First-principles data

crystal & space group & method & average distance from the V site to its 11 nearest neighbors [Å] \\
\hline
Ni1 Ru2 Si4 V1 & No. 6 & PBEsol & 2.643 \\